Calculated properties

Calculations on the (001) surface of V5Se2S2 (C2/m) (6.4 Å film) with DFT (r2SCAN) (remark: doubtful) yield a magnetic moment per atom of 0.5 μB/atom.
With hybrid DFT (HSE06), we obtain for Mg2Pt6B (Fm-3m) (remark: doubtful: it includes the strain energy of another functional's geometry) an E_f of -0.8 eV per atom.
Calculations on trirutile LiNbWO6 with DFT-PBEsol yield an E_f of -2.5 eV per atom.
With DFT (r2SCAN), we obtain for Nb2VC2 (001) (C2/m) (5.5 Å thin film) a surface energy γ of 2.7 J m-2.
Calculations on Y6Rh5Pd (010) (Cmmm) (7.2 Å thin film) with hybrid DFT (HSE06) (remark: doubtful) yield an electronic density of states near the Fermi level (within about 0.2 eV) of 0.458 states/eV per atom.
Calculations on a neutral bismuth-on-indium antisite (Bi_In) (4-fold site) in Au2In2SnBi (R3m) (supercell size: 24 atoms, reference: pure elements) with DFT-PBEsol yield an E_f of 0.6 eV.
Calculations on FePTe (001) (P21/c) (13.7 Å thin film) with HISS yield a work function φ of 4.8 eV.
With r²SCAN+SOC, we obtain for SrPtIn (P-62m) an electronic density of states near the Fermi level (within about 0.2 eV) of 0.519 states/eV per atom.
With MACE-MPA-0 (machine-learned potential), we obtain for TaMoAs2 (P-3m1) a K0 of 181 GPa.
With DFT-PBEsol, we obtain for HfPdZn4 (101) (P4/mmm) (11.5 Å thin film) an electronic density of states near the Fermi level (within about 0.2 eV) of 0.521 states/eV per atom.
Calculations on Mn2Ge (001) (I4/mmm) (12.3 Å thin film) with DFT-PBEsol yield a magnetic moment per atom of 1.0 μB/atom.
Calculations on a neutral iridium-on-lithium antisite (Ir_Li) (site 2 of 2) in Li3IrO4 (P-1) (simulation box of 32 atoms) with DFT (r2SCAN) yield an average displacement of first-nearest-neighbor atoms away from the defect site of -0.091 Å and a maximum host-atom displacement of 0.210 Å.
With MACE-MPA-0 (machine-learned potential), we obtain for ZrTiGeSi3 (100) (C2) (6.5 Å thin film) a surface energy γ of 1.5 J m-2.
With optB88-vdW, we obtain for WSi2C3 (100) (Imm2) (4.6 Å thin film) a work function φ of 5.0 eV.
Calculations on ordered ZnS0.5Te0.5 (I-42d) with PET-MAD-S 1.6+D3(BJ) (machine-learned potential) yield an E_f of -0.8 eV per atom.
With MS-B86bl, we obtain for the (001) surface of Au4Sn2Bi3 (C2/m) (8.1 Å film) a work function φ of 4.1 eV.
With HSE12, we obtain for a nanosheet of NbSe2Cl2 (P-1) (number of layers: 1) an E_vac − E_VBM of 6.1 eV.
With DFT (r2SCAN), we obtain for a neutral gallium-on-indium antisite (Ga_In) (site 1 of 4) in In4GaBAs6 (P1) (supercell size: 36 atoms, reference: pure elements) an E_f of -0.3 eV.
Calculations on Ta2TiCr3P3 (Amm2) with PET-OMat-S (machine-learned potential) yield a cell volume per atom of 13 Å^3/atom.
Calculations on MnFeCo6Ga4 (I4/mmm) with MS2 (remark: doubtful: it includes the strain energy of another functional's geometry) yield an E_f of -0.3 eV per atom.
With DFT (r2SCAN), we obtain for substitutional phosphorus on the sulfur site (P_S) in ordered ZnS0.25Te0.75 (I-42m) (sublattice concentration 1/4) a calculated largest spacing between adjacent energy levels near the Fermi level of 1.699 eV and a calculated energy gap between occupied and unoccupied states of 0.000 eV.
With DFT (r2SCAN), we obtain for a neutral molybdenum vacancy (V_Mo) (next to 6 Ge and 4 Si) in WMo2Ge3Si3 (Cm) (supercell size: 27 atoms, reference: pure elements) an E_f of 3.0 eV.
Calculations on Mg2AuSn (110) (P4/mmm) (9.2 Å thin film) with HSE03+SOC yield a calculated E_gap of 0.0 eV.
Calculations on the (11-20) surface of RbHgTlCl6 (P312) (10.2 Å film) with MACE-MPA-0 (machine-learned potential) yield a surface energy γ of 0.1 J m-2.
With DFT (LDA), we obtain for Pd2AgSb (110) (Fm-3m) (6.8 Å thin film) (remark: doubtful: it includes the strain energy of another functional's geometry) a surface energy γ of 1.1 J m-2.
With hybrid DFT (HSE06), we obtain for a neutral silicon vacancy (V_Si) (site 5 of 5) in Sn2Si5CGe6 (P1) (simulation box of 28 atoms) a calculated energy gap between occupied and unoccupied states of 0.000 eV.
With PET-MAD-S 1.6 (machine-learned potential), we obtain for Ru2Cu7Al3 (P3m1) a K0 of 155 GPa.
Calculations on a neutral Co-on-Sm antisite in SmCoSi3 (Fmm2) (30-atom cell, from the pure elements) with PET-OMat-S (machine-learned potential) yield an E_f of 4.0 eV.
With HSEsol, we obtain for ordered In0.5Al0.5Se (001) (C2/c) (7.4 Å thin film) a calculated E_gap of 2.0 eV.
Calculations on Si2CGe (010) (Cm) (5.0 Å thin film) with DFT (r2SCAN) yield a surface energy γ of 1.3 J m-2.
Calculations on a neutral boron interstitial (B_i) in Fe3Sn7 (Im-3m) (supercell of 40 atoms, under iron-rich conditions) with rev-vdW-DF2 (remark: doubtful: it includes the strain energy of another functional's geometry) yield an E_f of 1.8 eV.
Calculations on V2MoO6 (100) (P42/mnm) (7.0 Å thin film) with DFT (r2SCAN) yield an electronic density of states near the Fermi level (within about 0.2 eV) of 0.242 states/eV per atom and a spin polarization near the Fermi level of 99.04 %.